Computed values

According to GGA-PBEsol, ordered In0.5Ga0.5N (P3m1, no. 156) (-2% (0001) biaxial strain) has a strain perpendicular to the (0001) plane of 1.204 %.
According to GGA-PBEsol, ordered Ga0.5Al0.5N (P3m1, no. 156) (-2.4% (0001) biaxial strain) has a strain perpendicular to the (0001) plane of 1.218 %.
According to GGA-PBEsol, wurtzite silicon carbide (+1.5% (0001) biaxial strain) has a strain perpendicular to the (0001) plane of -0.294 %.
At the GGA-PBEsol level, AlAsBN (R3m, no. 160) (-3% (0001) biaxial strain) shows a strain perpendicular to the (0001) plane of 1.107 %.